DFT results

According to LAK on r2SCAN geometries, a Ga atom (bonded to 4 O; 3.80 Å from the defect) at interstitial H (charge -1; as H on metal; nearest metals Zn at 1.7 Å, Zn at 1.8 Å, In at 3.1 Å, In at 3.4 Å and Zn at 3.7 Å) in amorphous InGaZnO4 of low density (5.24 g/cm³) (remark: such values missed their lab check; a learned potential made the glass; the structure isn't a minimum in HSE06; usually not the lowest form at this charge; includes a lasting rearrangement of the glass) has a quadrupole coupling C_Q of ⁷¹Ga of -12.6 MHz.